formula; symmetry; method; theoretical density [g/cm^3]; mean nearest-neighbour (NN) spacing [Å]; a-axis length [Å]; cell parameter along the c axis [Å]; average distance from the Li site to its 10 nearest neighbors [Å]
ZrAuLi; I4mm, tetragonal; PBEsol; 9.447; 2.756; 3.419; 8.876; 2.853